DFT results

Formula & Symmetry & Functional & Result \\
\hline
LaHO & P4/nmm & DFT (r2SCAN) & u$_{rms}$ of La along c at 298 K 0.069 Å; La RMS displacement ⊥ c at 298 K 0.068 Å; u$_{rms}$ of O along c at 298 K 0.088 Å; O RMS displacement ⊥ c at 298 K 0.084 Å; u$_{rms}$ of H along c at 298 K 0.147 Å; H RMS displacement ⊥ c at 298 K 0.152 Å \\
VAlY$_{2}$O$_{6}$ & P2$_{1}$/c & r²SCAN+U & rms vibrational amplitude of Y in the a direction at 298 K 0.066 Å; r.m.s. amplitude of vibration of yttrium parallel to the b axis at 298 K 0.061 Å; u$_{rms}$ of Y along c at 298 K 0.064 Å; rms vibrational amplitude of Al in the a direction at 298 K 0.060 Å; r.m.s. amplitude of vibration of aluminum parallel to the b axis at 298 K 0.058 Å; u$_{rms}$ of Al along c at 298 K 0.056 Å \\
RbAuBr3 & C2/m & r²SCAN+rVV10 & rms vibrational amplitude of Br in the a direction at 298 K 0.181 Å; r.m.s. amplitude of vibration of bromine parallel to the b axis at 298 K 0.185 Å; u$_{rms}$ of Br along c at 298 K 0.201 Å \\
maricite FeNaPO$_{4}$ & - & r²SCAN+U & rms vibrational amplitude of P in the a direction at 298 K 0.065 Å; r.m.s. amplitude of vibration of phosphorus parallel to the b axis at 298 K 0.076 Å; u$_{rms}$ of P along c at 298 K 0.066 Å; rms vibrational amplitude of O in the a direction at 298 K 0.099 Å; r.m.s. amplitude of vibration of oxygen parallel to the b axis at 298 K 0.095 Å; u$_{rms}$ of O along c at 298 K 0.094 Å \\
KCa12Si4O18(SO4)2F & R-3m & DFT (r2SCAN) & u$_{rms}$ of S along c at 298 K 0.067 Å; S RMS displacement ⊥ c at 298 K 0.086 Å; u$_{rms}$ of O along c at 298 K 0.099 Å; O RMS displacement ⊥ c at 298 K 0.097 Å; u$_{rms}$ of F along c at 298 K 0.077 Å; F RMS displacement ⊥ c at 298 K 0.076 Å \\
CsSm2CuSe4 & Cmcm & r²SCAN+rVV10 & rms vibrational amplitude of Cs in the a direction at 298 K 0.111 Å; r.m.s. amplitude of vibration of cesium parallel to the b axis at 298 K 0.107 Å; u$_{rms}$ of Cs along c at 298 K 0.130 Å; rms vibrational amplitude of Sm in the a direction at 298 K 0.089 Å; r.m.s. amplitude of vibration of samarium parallel to the b axis at 298 K 0.096 Å; u$_{rms}$ of Sm along c at 298 K 0.096 Å \\
ScAgBaS$_{3}$ & P2$_{1}$/m & DFT (r2SCAN) & rms vibrational amplitude of Sc in the a direction at 298 K 0.095 Å; r.m.s. amplitude of vibration of scandium parallel to the b axis at 298 K 0.092 Å; u$_{rms}$ of Sc along c at 298 K 0.093 Å; rms vibrational amplitude of S in the a direction at 298 K 0.107 Å; r.m.s. amplitude of vibration of sulfur parallel to the b axis at 298 K 0.093 Å; u$_{rms}$ of S along c at 298 K 0.095 Å \\
MgSr$_{3}$Ge$_{2}$O$_{8}$ & C2/c & DFT (r2SCAN) & rms vibrational amplitude of Ge in the a direction at 298 K 0.071 Å; r.m.s. amplitude of vibration of germanium parallel to the b axis at 298 K 0.067 Å; u$_{rms}$ of Ge along c at 298 K 0.065 Å; rms vibrational amplitude of O in the a direction at 298 K 0.122 Å; r.m.s. amplitude of vibration of oxygen parallel to the b axis at 298 K 0.105 Å; u$_{rms}$ of O along c at 298 K 0.099 Å \\
calcite-type ScBO$_{3}$ & - & DFT (r2SCAN) & u$_{rms}$ of Sc along c at 298 K 0.066 Å; Sc RMS displacement ⊥ c at 298 K 0.066 Å; u$_{rms}$ of B along c at 298 K 0.075 Å; B RMS displacement ⊥ c at 298 K 0.064 Å; u$_{rms}$ of O along c at 298 K 0.086 Å; O RMS displacement ⊥ c at 298 K 0.070 Å \\
layered antiperovskite Li7O2Br3 & I4/mmm & DFT (r2SCAN) & u$_{rms}$ of Li along c at 298 K 0.145 Å; Li RMS displacement ⊥ c at 298 K 0.142 Å; u$_{rms}$ of O along c at 298 K 0.099 Å; O RMS displacement ⊥ c at 298 K 0.090 Å; u$_{rms}$ of Br along c at 298 K 0.117 Å; Br RMS displacement ⊥ c at 298 K 0.111 Å \\
SiAsSe & Pnna & r²SCAN+rVV10 & rms vibrational amplitude of Se in the a direction at 298 K 0.126 Å; r.m.s. amplitude of vibration of selenium parallel to the b axis at 298 K 0.122 Å; u$_{rms}$ of Se along c at 298 K 0.120 Å \\
CuKS & Pnma & r²SCAN+rVV10 & rms vibrational amplitude of S in the a direction at 298 K 0.195 Å; r.m.s. amplitude of vibration of sulfur parallel to the b axis at 298 K 0.160 Å; u$_{rms}$ of S along c at 298 K 0.180 Å \\